Simulation summary

a single Ti adatom on Rh(111) under 1.5% of biaxial tension was studied in GGA-PBEsol, where its shortest adatom–Rh bond length at the saddle point of the hop with the lowest activation energy equals 2.19 Å, its height h at the TS of the most favorable hop, above the top atom of the clean surface equals 1.65 Å, its Bader charge in the transition state (TS) of the easiest hop equals 1.14 e and its abs(μ_spin) on the adatom (Hirshfeld, easiest-hop saddle) equals 0.00 μ_B.